Calculated properties

We ran transition-state theory on optB88-vdW//r2SCAN+rVV10 on the reaction Hf(NMe2)4 → C8H23HfN4* + H* (by C-H scission; Hf(NMe2)4 = tetrakis(dimethylamido)hafnium) at a full inhibitor layer of butanethiol (bound by BuSH → C4H9* + S* + ½ H2; 2.7 per nm²) on pristine W(110) (10 Pa gas pressure, 1.48 nm² cell) (remark: not checked against measurements; with estimated vibrations) and found that its Arrhenius activation energy of the surface reaction starting from the adsorbed state at 250 °C is 0.43 eV, its log10 k_fwd (k_fwd in s⁻¹, adsorbed reactant) at 250 °C is 4.3, its decadic logarithm of the reverse reaction rate constant, k in s⁻¹, at 250 °C is 9.4 and its log10 γ (γ = reaction probability per collision) at 250 °C is -5.3.

When the reaction Al(CH3)2ClF* → Al(CH3)ClF* + CH3* on Al-terminated Al3Ti(110) is calculated with rev-vdW-DF2 (remark: this method puts whole depositions too far uphill), the ΔE_rxn (species adsorbed separately) is -0.10 eV.

We ran RPBE//rev-vdW-DF2 on Mo(NH)I2* dissociation to MoI2* + NH* on β-Mo2N(001) (Mo/N termination) (remark: this method puts whole depositions too far uphill; the program warned about an electronic state) and found that its ΔE_rxn (species adsorbed separately) is 0.17 eV.

When t-HfO2:Mg (P42/nmc) with 3.12% Mg on the cation sublattice and 1.56% charge-compensating V_O on the O sublattice (Hf31MgO63 SQS supercell, one configuration, matched to the polar phase's (111) plane at -1% biaxial strain, own lowest-energy orientation) is calculated with HSE06 on r2SCAN+rVV10 geometries (remark: not checked against measurements; the tetragonal cell is distorted, and is tetragonal only on average), the calculated band gap (counting any defect levels) is 6.04 eV.

When the reaction O-H* + Hf(MeCp)2Me(OMe) → O-Hf(MeCp)2(OMe)* + CH4 (Hf(MeCp)2Me(OMe) = methoxo(methyl)bis(methylcyclopentadienyl)hafnium) at a full inhibitor layer of bis(dimethylamino)dimethylsilane (bound by SiMe2(NMe2)2 + H* → SiC4H12N* + C2H7N; 2.1 per nm²), less one molecule per cell, on amorphous SiO2 with 4.1×10¹⁴ OH/cm² (10 Pa gas pressure, 1.45 nm² cell) is calculated with transition-state theory on ωB97M-V//r2SCAN+rVV10 (remark: not checked against measurements; one patch of a glass that a learned potential made; the reference layer relaxed to a lower form; the slab has a lower form; with estimated vibrations), the log10 k_fwd (k_fwd in s⁻¹, adsorbed reactant) at 250 °C is 1.4.

When an O atom (bonded to 1 In, 1 Ga and 2 Zn; 2.47 Å from the defect) at an O vacancy holding two H (charge 0; as two H on metals; the missing O was bonded to 4 In; nearest metals In at 2.1 Å, In at 2.3 Å, In at 2.3 Å, In at 2.5 Å and Zn at 3.5 Å) in low-density amorphous InGaZnO4 (5.53 g/cm³) is calculated with HSE06 on r2SCAN geometries (remark: such values missed their lab check; a learned potential made the glass; the structure isn't a minimum in HSE06), the electric quadrupole coupling constant C_Q of the O-17 nucleus is 3.49 MHz.

We ran RPBE ΔSCF on r2SCAN+rVV10 geometries on a surface Ru atom (bonded to H, 6 Al and 4 Ru; 0.1 Å above the adsorbate-free surface's top heavy atom) beside reacted SiH2(NMe2)2 (split into C4H12N2Si (on Al and Ru) and 2 × H (on Ru)) on bare RuAl (110) substrate (areal coverage of 1.00 per square nanometer) (remark: its lab check passed, but had no case like this; other products may be lower) and found that its E_B(Ru 3d5/2) − E_B(substrate Ru 3d5/2) is -0.07 eV.

We ran harmonic transition-state theory on r2SCAN+rVV10//rev-vdW-DF2 on CHC* dissociation into CH* and C* on Ir(211) (remark: the same calculation in rev-vdW-DF2 missed its lab check on barriers) and found that its log10 of the forward rate coefficient in s⁻¹ at 200 °C is -0.7, its log10 of the forward rate coefficient in s⁻¹ at 300 °C is 1.8, its log10 of the forward rate coefficient in s⁻¹ at 400 °C is 3.5 and its log10 of the reverse rate coefficient in s⁻¹ per surface site at 300 °C, for unit coverages of the reacting species is 3.0.

We ran DD-r2SCAN on the (V_N + Ga_Al) complex in AlN (lowest-energy configuration for each charge state) (remark: not checked against measurements) and found that its lowest principal value of the force dipole tensor at defect charge q = 0 (positive when it dilates the crystal) is -2.0 eV, its second-largest principal component of the elastic dipole tensor for charge state 0 (positive if the defect expands the lattice) is -0.5 eV and its P_1 in the 0 charge state (elastic dipole principal values ordered P_1 ≥ P_2 ≥ P_3, positive for dilatation of the crystal) is 6.0 eV.

We ran PBEsol on HSE06 geometries on the (V_Zn + N_O) complex in ZnO (charge 0, spin 1/2, about C1 symmetry, nucleus: Zn with 3 O at 1.96 to 1.99 Å and 1 N at 1.99 Å, 1.99 Å from the atom with the most spin) (remark: this charge is never the stable one; the sign means little, as η is near 1) and found that its ⁶⁷Zn electric quadrupole coupling e²qQ/h is 16.6 MHz.

We ran scalar-relativistic LDA on a free pair of neutral aluminum and bromine atoms (head-on impact, CM-frame energies, lowest electronic state obtained) (remark: not checked against measurements) and found that its r_min at 1000 eV is 0.4875 Å and its r_min at 3000 eV is 0.320 Å.

We ran transition-state theory on optB88-vdW//r2SCAN+rVV10 on the reaction HfCp(NMe2)3 → C11H22HfN3* + H* (by C-H scission; HfCp(NMe2)3 = (cyclopentadienyl)tris(dimethylamido)hafnium) at a full inhibitor layer of methanesulfonic acid (bound by MeSO3H → CH3SO3* + ½ H2; 5.4 per nm²), less one molecule per cell, on pristine Cu(111) (10 Pa gas pressure, 1.48 nm² cell) (remark: not checked against measurements; an unconfirmed saddle; assumes that the H is carried off; the inhibitors move aside, over an unknown barrier; the reference layer relaxed to a lower form; with estimated vibrations) and found that its log10(r_net / s⁻¹) per site at 150 °C, competing reactions neglected is 2.5, its log10(r_net / s⁻¹) per site at 250 °C, competing reactions neglected is 1.5 and its log10(r_net / s⁻¹) per site at 350 °C, competing reactions neglected is 0.9.

When C on B's site beside a vacancy of N in free-standing monolayer h-BN is calculated with hybrid DFT (HSE06) (remark: an unsure charge correction; such values missed their lab check), the E(-1/-2) - E_VBM is 6.18 eV and the position of the -1/-2 defect transition level relative to E_vac is -0.39 eV.

When a C atom (bonded to 3 H and N; one of 2 alike) of intact adsorbed SiMe3(NMe2) on distorted, bare (100) slab of cubic TaN (areal coverage of 0.65 per square nanometer) is calculated with PBEsol ΔSCF on r2SCAN+rVV10 geometries (remark: its lab check passed, but had no case like this; the thin slab distorts; the surface is metastable, as it has a lower form; the slab is probably too thin, so it may be 0.4 eV off; at best metastable, as a reacted form is lower; the hole is probably overscreened in this small cell), the C 1s core-electron binding energy (CEBE) from E_F on a scale anchored to one measured line is 286.72 eV.

When MoOCl4 adsorbed on the Mo (321) facet is calculated with rev-vdW-DF2, the ΔZPE of adsorption is 0 eV, the Bader charge on the adsorbate (net) is -2.13 e, the adsorbate-induced work function change, one adsorbate per 1.11 nm² is 0.71 eV and the maximum harmonic vibrational wavenumber of the adsorbate is 602 cm-1.

When Mg_Cu in cuprite (Cu2O) (charge +1, atom: O with 3 Cu at 1.85 to 1.87 Å and 1 Mg at 1.94 Å, 1.6 Å from the defect) is calculated with r2SCAN ΔSCF (remark: such values missed their lab check), the O 1s core-electron binding energy shift (ΔCEBE) relative to the pristine lattice is 0.17 eV, the O 1s initial-state CLS vs. defect-free bulk is 0.03 eV and the final-state term of the O 1s CLS (referenced to the defect-free bulk) is 0.14 eV.

When N_S in a puckered GeS single layer without substrate is calculated with hybrid DFT (HSE06) (remark: such values missed their lab check), the E(+1/0) - E_VBM is 0.22 eV, the donor ionization energy (+1/0) is 2.23 eV, the position of the +1/0 defect transition level relative to E_vac is -5.37 eV, the acceptor ionization energy (0/-1) is 0.95 eV, the E_CBM - E(0/-1) is 1.50 eV and the position of the 0/-1 defect transition level relative to E_vac is -4.64 eV.

When a free-standing (-111) slab of monoclinic (P21/c) HfO2 with 5 cation layers (double-sided HF adsorption, 1 per side per 44 Å² cell) is calculated with r2SCAN+rVV10 (remark: not checked against measurements; sensitive to the arrangement of H), the mean bond length of F bound to 1 cation (at the face with the lower vacuum level) is 2.02 Å, the mean Bader charge of F bound to 1 cation (at the face with the lower vacuum level) is -0.77 e, the mean bond length of oxygen with 3 cation neighbours on the face of lower vacuum level E_vac is 2.12 Å, the average Bader charge Q_B of oxygen with 3 neighbouring cations at the face where the vacuum level is lower is -1.31 e, the mean bond length of oxygen with 4 cation neighbours on the face of lower vacuum level E_vac is 2.17 Å and the average Bader charge Q_B of oxygen with 4 neighbouring cations at the face where the vacuum level is lower is -1.34 e.

We ran DD-PBE0 on HSE06 geometries on N_i in α-Al2O3 (charge +2, spin 1/2, about C1 symmetry, nucleus: O with 4 Al at 1.87 to 2.00 Å, 2.32 Å from the atom with the most spin) (remark: a lower, rearranged state exists) and found that its ¹⁷O hyperfine coupling (A_xx + A_yy + A_zz)/3 is -14.2 MHz, its axial component of the ¹⁷O hyperfine tensor, (A∥ − A_iso)/2 is -8.83 MHz, its ¹⁷O NQCC is 2.52 MHz and its atomic spin population (Voronoi partitioning) is 0.046 electrons.

We ran transition-state theory on rev-vdW-DF2//r2SCAN+rVV10 on MoCl5 adsorbed on a full inhibitor layer of (dimethylamino)trimethylsilane (bound by SiMe3(NMe2) → SiC3H9* + C2H6N*; 1.3 per nm²) on bare C54-phase TiSi2(001) (A = 1.57 nm² per cell) (remark: not checked against measurements; the slab has a lower form; with estimated vibrations) and found that its Arrhenius parameter E_a of molecular desorption at 400 °C is 6.34 eV, its log10 of the molecular desorption rate constant in s⁻¹ at 250 °C is -41.7, its log10 of the molecular desorption rate constant in s⁻¹ at 400 °C is -28.1 and its log10 of the molecular desorption rate constant in s⁻¹ at 550 °C is -19.5.

When an In atom (bonded to 6 O at 2.14 to 2.27 Å) (the lower in coupling of 2 such) in amorphous In-Zn-O with In:Zn = 1:2 (non-defective cell, melt-quench realization 2) is calculated with DFT (r2SCAN) (remark: such values missed their lab check, which had only other elements; a learned potential made the glass), the indium-115 quadrupolar coupling C_Q is -147 MHz and the η (EFG) is 0.47.

When the (H_i + P_Si) complex in zinc-blende Si0.5Ge0.5 (ordered alloy, ground-state structure in each charge state) is calculated with DD-r2SCAN (remark: not checked against measurements), the relaxation volume ΔV_rel of the 0 charge state is 1.8 Å^3, the formation energy sensitivity to equibiaxial tensile strain in the (001) plane for the defect with charge 0, ∂E_form/∂ε is -13 meV/%, the strain derivative of the defect formation energy for uniaxial stress along [110] (tensile strain positive), charge state 0, minimum over defect orientations is -15 meV/% and the strain derivative of the defect formation energy for uniaxial stress along [110] (tensile strain positive), charge state 0, maximum over defect orientations is 3 meV/%.

When an H atom (neighbours Zn at 1.91 Å (which has 3 O), In at 1.94 Å (5 O); nearest O at 2.63 and 2.66 Å) at an O vacancy holding one H (charge +1; as H on metal; the missing O was bonded to 3 In and 1 Zn; nearest metals Zn at 2.0 Å, In at 2.2 Å, In at 2.5 Å, In at 2.5 Å and In at 3.6 Å) in amorphous In-Ga-Zn oxide (In:Ga:Zn = 3:1:2) is calculated with LAK on r2SCAN geometries (remark: such values missed their lab check, which had only other elements; a learned potential made the glass), the ²H quadrupole coupling constant C_Q is 0.042 MHz and the η (EFG) is 0.12.

We ran HSE06 + Boltzmann transport with a constant relaxation time on IrGe (Pnma) (relaxed using the r2SCAN functional, b the shortest axis and c the longest) (remark: the same calculation in r2SCAN missed its lab check on Hall coefficients for a constant mean free path; so anisotropic that a polycrystal's value can lie far from the mean) and found that its ordinary R_H (B ∥ a, B → 0, 295 K) is 0.997 ×10⁻¹⁰ m³/C, its ordinary Hall coefficient for B ∥ b and ω_cτ ≪ 1 at 295 K (R_H < 0 for electrons) is 0.640 ×10⁻¹⁰ m³/C, its R_H (ordinary, B → 0, B ∥ c, T = 295 K, negative if electron-like) is 1.56 ×10⁻¹⁰ m³/C and its low-field ordinary Hall constant at 295 K, averaged over field directions (positive if hole-like) is 1.07 ×10⁻¹⁰ m³/C.

When a freestanding (011)-oriented nonpolar Pbcn ZrO2 thin film with a thickness of 8 cation layers (Miller indices referred to a 5.0 × 5.6 × 5.2 Å cell, 3 H2O adsorbed per 38 Å² surface cell on each side) is calculated with LDA on r2SCAN+rVV10 geometries (remark: the same calculation in r2SCAN+rVV10 missed its lab check; the Pbcn crystal isn't quite a minimum), the surface energy (mean of both faces, relative to the crystal and free H2O at 0 K) is -0.45 J/m^2.

When gaseous SiCl4(PMe3) (name: tetrachloro(trimethylphosphine)silicon) is calculated with ωB97X-D3(BJ), the shortest central atom–ligand distance d(Si–Cl) is 2.095 Å, the maximum centre-to-ligand Si–Cl distance is 2.104 Å, the Si–P distance is 2.369 Å, the narrowest Cl–Si–Cl angle is 94 deg, the maximum Cl-Si-Cl angle is 119 deg and the Cl-Si-P bond angle (min.) is 85 deg.

We ran optB88-vdW//r2SCAN+rVV10 on tetrakis(dimethylamido)titanium adsorbed on a full inhibitor layer of aniline (bound by aniline → C6H6N* + ½ H2; 1.9 per nm²), less one molecule per cell, on pristine Ru(0001) (A = 1.57 nm² per cell) (remark: not checked against measurements) and found that its non-dissociative adsorption energy (negative if bound) is -2.14 eV.

We ran r2SCAN-D4//ωB97X-D3(BJ) on NCO⁻ formation from AlH2(NCO) by gas-phase DEA with loss of neutral AlH2 (remark: not checked against measurements) and found that its thermodynamic energy threshold E_thr at 0 K is 1.80 eV.

When the gas-phase dissociation HfCl4(py)⁺ → HfCl3(py)⁺ + Cl (py: pyridine) is calculated with ωB97M-V//ωB97X-D3(BJ) (remark: not checked against measurements), the ΔE_diss(0 K) is 0.84 eV.

We ran ωB97X-D3(BJ) on gaseous N(OH)⁺ (doublet, cation of: hydroxonitrogen) and found that its E_ZPE is 0.372 eV.

We ran ωB97M-V//ωB97X-D3(BJ) on gaseous RuCp(CO)2⁺ (cation of: dicarbonyl(cyclopentadienyl)ruthenium) and found that its ground-state spin multiplicity (2S + 1) is 1.

We ran PBEsol on HSE06 geometries on the (B_Ga + B_Ga) complex in GaN (charge +1, spin 1/2, about C1 symmetry, nucleus: Ga with 4 N at 1.94 to 2.00 Å, 3.26 Å from the atom with the most spin) (remark: the isotropic part lacks core polarization) and found that its A_iso(⁶⁹Ga) is -12.8 MHz and its Ga-69 dipolar hyperfine constant A_dip (A∥ = A_iso + 2A_dip) is 0.59 MHz.